Formula, Symmetry, System, Functional, Remark, net magnetization [μ_B/atom]
Mg3MnFe2Pt6, Cmmm, -, PBEsol, not the ground state; doubtful: it relaxed to a cell whose proportions differ from the given one's by over 8%, 0.90
HfVS₂Te₂, P-6m2, on the lattice of HfMoS2Te2, rVV10, -, 0.15
Ba2OsBiO6, R-3, at 1.5 GPa, r²SCAN+rVV10, not the ground state, 0.30
stranskiite (CuZn₂As₂O₈), -, -, TPSSh, -, 0.08
Ca2LaFeO6, Fm-3m, -, HSE06, not the ground state, 0.30
Ce2TeH4, R-3m, -, r2SCAN, -, 0.29
LaPdMnGe2, I-4m2, at 10 GPa, HSE06, -, 0.87
zirconium vanadium sulfide ZrVS₄, P2/m, -, r²SCAN+D3(BJ), -, 0.17
sodium rhenium chloride NaReCl₆, R-3, -, r2SCAN, -, 0.25
CoNiAgCu, Pmm2, -, PBEsol+SOC, -, 0.53
CoPdNi₂ intermetallic, P4/mmm, -, r²SCAN-L, doubtful: the cell isn't fully relaxed, 0.91
NiCuIn intermetallic, Imma, on the lattice of NiAuIn, TM, -, 0.00
InGaAlVAs₄, Pm, "+2.4% uniaxial strain along [100], other dimensions held", r²SCAN0, -, 0.25
manganese platinum fluoride MnPtF₆, R-3, +1% uniaxial strain along [11-20], AM05, -, 0.00
copper aluminum fluoride CuAlF₆, R-3, -, SOGGA11, -, 0.25
fcc erbium dihydride, -, -2% biaxial strain in the (110) plane, r2SCAN, -, 0.94
CuSnO3, Pmma, -, HISS, -, 0.20
NbCo2Cu, P4/mmm, on the lattice of NbRh2Cu, PBEsol, -, 0.00
rubidium iridium oxide Rb₄IrO₄, C2/m, -, SCAN0, -, 0.33
scandium vanadium oxide Sc₂V₂O₇, C2/m, -, LAK, -, 0.18